## clean (110) surface of RuAl, surface Ru atom (bonded to 6 Al and 4 Ru, and to Al of the adsorbate; level with the adsorbate-free surface's top heavy atom) beside reacted AlMe2Cl (split into C2H6Al (on Ru) and Cl (on Al and Ru)), surface concentration Γ = 1.00 nm⁻²
r2SCAN ΔSCF on r2SCAN+rVV10 geometries results
remark: its lab check passed, but had no case like this; other products may be lower
core-level Ru 3d5/2 binding-energy shift (relative to the substrate's own line): -0.03 eV
initial-state part of the Ru 3d5/2 shift (relative to the substrate's own line): 0.01 eV
final-state (screening) part of the Ru 3d5/2 shift (relative to the substrate's own line): -0.04 eV

## pristine Ru(0001), Ru atom (bonded to 4 O, and to Ru of the surface) of intact adsorbed RuO4, surface concentration Γ = 0.99 nm⁻²
RPBE ΔSCF on r2SCAN+rVV10 geometries results
remark: not checked against measurements; partly dissociated, with a bond stretched by over 18%; at best metastable, as a reacted form is lower; less sure for a transition metal in a compound
core-level Ru 3d5/2 binding-energy shift (relative to Ru bonded to 4 O in gaseous RuO4, after adding the adsorbate-free surface's work function): -8.82 eV